Calculated properties

Compound; Symmetry; Case; Theory; Longest distance from C to its first shell of neighbours [Å]; Change in volume [%]
CBr2Se4; Pna21; under 1.5 GPa; r2SCAN+D3(BJ); 1.851; -8.199